First-principles data

According to HSE, MgYScNi₂ (No. 119) has an electronic DOS in a window of about ±0.2 eV centered on the Fermi energy of 0.588 states/eV per atom.

According to GGA-PBEsol, Au₂InZn₃ (No. 115) (remark: doubtful) has an electronic DOS in a window of about ±0.2 eV centered on the Fermi energy of 0.319 states/eV per atom.

According to rVV10, V₂Te (No. 129) has an electronic DOS in a window of about ±0.2 eV centered on the Fermi energy of 0.908 states/eV per atom, a VRH shear modulus G of 25.83 GPa, a Hill Young's modulus E_H of 68.55 GPa, an elastic stiffness c11 of 153.0 GPa, an elastic stiffness c12 of 82.94 GPa and an elastic stiffness c13 of 24.98 GPa.

At the WC level, MoNi (No. 51) shows an electronic DOS in a window of about ±0.2 eV centered on the Fermi energy of 0.908 states/eV per atom and a ⟨v_F⟩ of 3.194 10⁵ m/s.

According to r²SCAN, Ca₃La₂ (No. 166) (P = 4 GPa) has an electronic DOS in a window of about ±0.2 eV centered on the Fermi energy of 1.207 states/eV per atom.

According to HSE, MgLaRh4 (F-43m) has an electronic DOS in a window of about ±0.2 eV centered on the Fermi energy of 0.710 states/eV per atom.

According to GGA-PBEsol, Pt₂Ge (No. 194) (constrained to the Ni₂Ge lattice) has an electronic DOS in a window of about ±0.2 eV centered on the Fermi energy of 0.404 states/eV per atom.

According to r²SCAN-L, ruthenium monosilicide (No. 63) (constrained to the PtSi lattice) has an electronic DOS in a window of about ±0.2 eV centered on the Fermi energy of 0.945 states/eV per atom and a ⟨v_F⟩ of 3.688 10⁵ m/s.